{"formula": "HN(CH3)2 on β-Mo2N(001) with both Mo and N atoms in the terminating layer", "xc": "detailed balance with unit sticking on RPBE//rev-vdW-DF2", "remark": "the same calculation in rev-vdW-DF2 missed its lab check on binding energies", "log10 of the desorption rate constant in s⁻¹ at 200 °C": 12.3, "log10 of the desorption rate constant in s⁻¹ at 300 °C": 13.1, "log10 of the desorption rate constant in s⁻¹ at 400 °C": 13.6}
{"formula": "CH3OH(ads) on Mo(111)", "xc": "detailed balance with unit sticking on rev-vdW-DF2", "remark": "this method missed its lab check on binding energies", "log10 of the desorption rate constant in s⁻¹ at 200 °C": 6.9, "log10 of the desorption rate constant in s⁻¹ at 300 °C": 8.4, "log10 of the desorption rate constant in s⁻¹ at 400 °C": 9.4}
{"formula": "CH3C(O)CHCCH2 adsorbed on Al/Sc-terminated Al3Sc(111)", "xc": "detailed balance with unit sticking on RPBE//rev-vdW-DF2", "remark": "the same calculation in rev-vdW-DF2 missed its lab check on binding energies", "log10 of the desorption rate constant in s⁻¹ at 200 °C": 1.0, "log10 of the desorption rate constant in s⁻¹ at 300 °C": 4.2, "log10 of the desorption rate constant in s⁻¹ at 400 °C": 6.4}
{"formula": "CH3NH2 on the Si-terminated C49-TiSi2(021) surface (a < c < b)", "xc": "detailed balance with unit sticking on rev-vdW-DF2", "remark": "this method missed its lab check on binding energies", "log10 of the desorption rate constant in s⁻¹ at 200 °C": 6.6, "log10 of the desorption rate constant in s⁻¹ at 300 °C": 8.3, "log10 of the desorption rate constant in s⁻¹ at 400 °C": 9.4}
{"formula": "cyclo[C(CH2CH3)CH2CH2CH2CH2CH] adsorbed on Ru(10-15)", "xc": "detailed balance with unit sticking on optB88-vdW//rev-vdW-DF2", "remark": "the same calculation in rev-vdW-DF2 missed its lab check on binding energies", "log10 of the desorption rate constant in s⁻¹ at 200 °C": -4.0, "log10 of the desorption rate constant in s⁻¹ at 300 °C": -0.1, "log10 of the desorption rate constant in s⁻¹ at 400 °C": 2.6}
{"formula": "CH3I adsorption on Ni-terminated δ-Ni2Si(100), axes ordered b < a < c", "xc": "detailed balance with unit sticking on RPBE//rev-vdW-DF2", "remark": "the same calculation in rev-vdW-DF2 missed its lab check on binding energies", "log10 of the desorption rate constant in s⁻¹ at 200 °C": 11.7, "log10 of the desorption rate constant in s⁻¹ at 300 °C": 12.3, "log10 of the desorption rate constant in s⁻¹ at 400 °C": 12.7}
{"formula": "SiI3N(CH3)2 adsorbed on Si-terminated t-WSi2(112)", "xc": "detailed balance with unit sticking on optB88-vdW//rev-vdW-DF2", "remark": "the same calculation in rev-vdW-DF2 missed its lab check on binding energies", "log10 of the desorption rate constant in s⁻¹ at 200 °C": 6.2, "log10 of the desorption rate constant in s⁻¹ at 300 °C": 8.4, "log10 of the desorption rate constant in s⁻¹ at 400 °C": 9.9}
{"formula": "I adatom on Ir(111)", "xc": "detailed balance with unit sticking on optB88-vdW//rev-vdW-DF2", "remark": "the same calculation in rev-vdW-DF2 missed its lab check on binding energies", "log10 of the desorption rate constant in s⁻¹ at 200 °C": -17.5, "log10 of the desorption rate constant in s⁻¹ at 300 °C": -12.0, "log10 of the desorption rate constant in s⁻¹ at 400 °C": -8.1}
{"formula": "BH2F(ads) on Rh(111)", "xc": "detailed balance with unit sticking on optB88-vdW//rev-vdW-DF2", "remark": "the same calculation in rev-vdW-DF2 missed its lab check on binding energies; some starts fell apart, so it may be short-lived", "log10 of the desorption rate constant in s⁻¹ at 200 °C": 12.4, "log10 of the desorption rate constant in s⁻¹ at 300 °C": 12.4, "log10 of the desorption rate constant in s⁻¹ at 400 °C": 12.4}
{"formula": "HCl on the Co/Si-terminated (100) surface of CoSi", "xc": "detailed balance with unit sticking on rev-vdW-DF2", "remark": "this method missed its lab check on binding energies", "log10 of the desorption rate constant in s⁻¹ at 200 °C": 10.0, "log10 of the desorption rate constant in s⁻¹ at 300 °C": 10.7, "log10 of the desorption rate constant in s⁻¹ at 400 °C": 11.2}
{"formula": "HCHO on the Al/Co-terminated (110) surface of CoAl", "xc": "detailed balance with unit sticking on RPBE//rev-vdW-DF2", "remark": "the same calculation in rev-vdW-DF2 missed its lab check on binding energies", "log10 of the desorption rate constant in s⁻¹ at 200 °C": 8.4, "log10 of the desorption rate constant in s⁻¹ at 300 °C": 10.0, "log10 of the desorption rate constant in s⁻¹ at 400 °C": 11.1}
{"formula": "Si2H6 on a NiSi(010) surface terminated by both Ni and Si atoms (indexed with b < a < c)", "xc": "detailed balance with unit sticking on rev-vdW-DF2", "remark": "this method missed its lab check on binding energies", "log10 of the desorption rate constant in s⁻¹ at 200 °C": 6.5, "log10 of the desorption rate constant in s⁻¹ at 300 °C": 8.2, "log10 of the desorption rate constant in s⁻¹ at 400 °C": 9.4}
{"formula": "Al(N(CH3)2)Cl2 adsorbed on Al-terminated Al3Ta(110)", "xc": "detailed balance with unit sticking on rev-vdW-DF2", "remark": "this method missed its lab check on binding energies", "log10 of the desorption rate constant in s⁻¹ at 200 °C": -10.0, "log10 of the desorption rate constant in s⁻¹ at 300 °C": -5.1, "log10 of the desorption rate constant in s⁻¹ at 400 °C": -1.7}
{"formula": "RuF4 adsorbed on the Al-terminated RuAl(100) surface", "xc": "detailed balance with unit sticking on rev-vdW-DF2", "remark": "this method missed its lab check on binding energies", "log10 of the desorption rate constant in s⁻¹ at 200 °C": -69.5, "log10 of the desorption rate constant in s⁻¹ at 300 °C": -54.1, "log10 of the desorption rate constant in s⁻¹ at 400 °C": -43.3}
{"formula": "HCN on the Al/Rh-terminated (110) surface of RhAl", "xc": "detailed balance with unit sticking on rev-vdW-DF2", "remark": "this method missed its lab check on binding energies", "log10 of the desorption rate constant in s⁻¹ at 200 °C": 3.0, "log10 of the desorption rate constant in s⁻¹ at 300 °C": 5.4, "log10 of the desorption rate constant in s⁻¹ at 400 °C": 7.0}
{"formula": "HI adsorbed on Cu(111)", "xc": "detailed balance with unit sticking on rev-vdW-DF2", "remark": "this method missed its lab check on binding energies", "log10 of the desorption rate constant in s⁻¹ at 200 °C": 10.9, "log10 of the desorption rate constant in s⁻¹ at 300 °C": 11.3, "log10 of the desorption rate constant in s⁻¹ at 400 °C": 11.6}